Na3Ag3Bi2 (R-3m)
functional: mBEEF
remark: doubtful: the gap is so narrow that the bands may be inverted
orientationally averaged effective hole mass (harmonic average): 0.205 m_e

CdGeTeO6 (P312)
functional: r²SCAN
orientationally averaged effective hole mass (harmonic average): 1.193 m_e
Voigt–Reuss–Hill shear modulus: 61.39 GPa
polycrystalline Young's modulus (Hill): 160.5 GPa
elastic stiffness coefficient c11: 309.8 GPa
elastic stiffness coefficient c12: 143.3 GPa

Tl2Al3P3S3 (Pmm2)
functional: r²SCAN
orientationally averaged effective hole mass (harmonic average): 0.939 m_e

CuPt-ordered GaP0.5As0.5
functional: r²SCAN
orientationally averaged effective hole mass (harmonic average): 0.175 m_e

Sc2Bi4O9 (C2/m)
functional: PBEsol
orientationally averaged effective hole mass (harmonic average): 0.865 m_e

C5RuSe5 (C2/c), at p = 4 GPa
functional: r2SCAN+rVV10+SOC
orientationally averaged effective hole mass (harmonic average): 1.023 m_e

ordered InP0.875As0.125 (Fmm2)
functional: mBJ
orientationally averaged effective hole mass (harmonic average): 0.228 m_e

carbon dioxide (Pbcn)
functional: HLE17
remark: doubtful
orientationally averaged effective hole mass (harmonic average): 4.643 m_e

SrPdAs2O6 (R3m)
functional: PBEsol
orientationally averaged effective hole mass (harmonic average): 5.903 m_e
Voigt–Reuss–Hill shear modulus: 23.31 GPa
polycrystalline Young's modulus (Hill): 62.63 GPa
νH: 0.343
longitudinal wave speed cL in a polycrystal: 4.694 km/s

C16H28N2S2Zn (C2)
functional: rev-vdW-DF2
orientationally averaged effective hole mass (harmonic average): 2.505 m_e

ordered W0.5Mo0.5Te2 (Amm2)
functional: LDA
orientationally averaged effective hole mass (harmonic average): 1.516 m_e

Sr3AsClBr2 (P4/mmm), +1% biaxial strain in the (001) plane
functional: PBEsol
orientationally averaged effective hole mass (harmonic average): 0.354 m_e
strain energy per atom: 1.829 meV per atom
average in-plane stress (tensile positive): 0.838 GPa

delta-vanadium oxyphosphate, +2% [001] uniaxial strain
functional: WC
remark: doubtful
orientationally averaged effective hole mass (harmonic average): 7.090 m_e

C12O12Ru4S4 (I-43m), at p = 4.5 GPa
functional: r2SCAN+rVV10
remark: doubtful
orientationally averaged effective hole mass (harmonic average): 4.026 m_e

Mg2AsBiO6 (R3), using the Mg2ScBiO6 cell parameters
functional: PBEsol
orientationally averaged effective hole mass (harmonic average): 2.624 m_e
Voigt–Reuss–Hill shear modulus: 65.04 GPa
polycrystalline Young's modulus (Hill): 167.9 GPa
elastic stiffness coefficient c11: 244.0 GPa
elastic stiffness coefficient c12: 98.15 GPa

Ga6PAs5 (C2)
functional: MVS
orientationally averaged effective hole mass (harmonic average): 0.215 m_e

CsPbSb (P63mc)
functional: r²SCAN
orientationally averaged effective hole mass (harmonic average): 0.339 m_e
Voigt–Reuss–Hill shear modulus: 10.66 GPa
polycrystalline Young's modulus (Hill): 27.06 GPa
elastic stiffness coefficient c11: 33.07 GPa
elastic stiffness coefficient c12: 14.63 GPa

LaH2Br (R-3m), +1.5% shear strain between [11-20] and [0001]
functional: rev-vdW-DF2
orientationally averaged effective hole mass (harmonic average): 0.605 m_e
strain energy per atom: 0.126 meV per atom
shear stress σs: 0.146 GPa

PbZrSn2O7 (P21/m)
functional: r²SCAN
orientationally averaged effective hole mass (harmonic average): 1.895 m_e

NaTlBr2Cl2 (Cm)
functional: rev-vdW-DF2
remark: doubtful
orientationally averaged effective hole mass (harmonic average): 1.374 m_e

SbInF6 (R-3)
functional: LDA
remark: doubtful: it relaxed to a cell whose proportions differ from the given one's by over 8%
orientationally averaged effective hole mass (harmonic average): 2.012 m_e
Voigt–Reuss–Hill shear modulus: 15.55 GPa
polycrystalline Young's modulus (Hill): 43.08 GPa
elastic stiffness coefficient c11: 79.63 GPa
elastic stiffness coefficient c12: 51.91 GPa
elastic stiffness coefficient c13: 55.51 GPa

Cd2Al2Se3Te2 (P-3m1)
functional: r2SCAN+D3(BJ)
orientationally averaged effective hole mass (harmonic average): 0.690 m_e

MgZnSe2 (R3m)
functional: r²SCAN
orientationally averaged effective hole mass (harmonic average): 0.416 m_e

C8H8N2O2 (C2/c), at p = 3 GPa
functional: rVV10
remark: doubtful
orientationally averaged effective hole mass (harmonic average): 2.640 m_e

PbHg2ZnSe4 (R3m)
functional: mBEEF
orientationally averaged effective hole mass (harmonic average): 0.291 m_e

Na2Ta2Se3S (P3m1), (0001)-plane biaxial strain: +2%, cell clamped out of plane
functional: GLLB-SC
orientationally averaged effective hole mass (harmonic average): 0.791 m_e

MgPb3TeS2Se (P1), at p = 1 GPa
functional: vdW-DF-cx
orientationally averaged effective hole mass (harmonic average): 0.259 m_e

Al7PSb6 (I-4m2)
functional: r²SCAN
orientationally averaged effective hole mass (harmonic average): 0.224 m_e
Voigt–Reuss–Hill shear modulus: 34.30 GPa
polycrystalline Young's modulus (Hill): 86.26 GPa
elastic stiffness coefficient c11: 111.5 GPa
elastic stiffness coefficient c12: 23.77 GPa

orthorhombic tantalum(V) nitride, +2.25% shear deformation between [001] and [010]
functional: PBEsol
orientationally averaged effective hole mass (harmonic average): 0.536 m_e
strain energy per atom: 2.470 meV per atom
shear stress σs: 2.770 GPa

Ba3Sc4O9 (R3), using the Sr3Sc4O9 cell parameters
functional: r²SCAN
orientationally averaged effective hole mass (harmonic average): 1.312 m_e

C4H10Cl2N10Zn (C2/c), (001) in-plane biaxial strain of +1.2%
functional: rVV10
remark: doubtful
orientationally averaged effective hole mass (harmonic average): 7.053 m_e

Sn6H14O5 (C2), at 3 GPa
functional: r2SCAN+D3(BJ)
orientationally averaged effective hole mass (harmonic average): 1.178 m_e